Computed values

With r2SCAN+rVV10, we obtain for the reaction Ge-Se + HCl → Ge-Cl + H-Se of one molecule with one Ge-Se bond in GeSe (amorphous) (at one 2.48 Å bond picked for a low product, with the attacked Ge bonded to 2 Se and 2 Ge, and the leaving Se to 2 Ge at an angle of 86° to the bond, in the product) (remark: a learned potential made the glass; other bonds change too; the molecule splits at another bond first) a Bader charge of the attacked Ge of 0.60 e, a Bader charge of the leaving Se of -0.12 e, a Bader charge of the molecule's Cl of -0.58 e and a Bader charge of the transferred H of -0.07 e.
Calculations on the reaction Ge-Se + H2 → Ge-H + H-Se of one molecule with one Ge-Se bond in GeSe2 (amorphous) (product of attack on a representative 2.36 Å Ge–Se bond, attacked Ge initially coordinated by 4 Se, leaving Se by 2 Ge at 102° to that bond) with r2SCAN+rVV10 (remark: a learned potential made the glass) yield a Bader charge of the attacked Ge of 1.08 e, a Bader charge of the leaving Se of -0.19 e, a Bader charge of the molecule's attacking H of -0.26 e and a Bader charge of the transferred H of -0.03 e.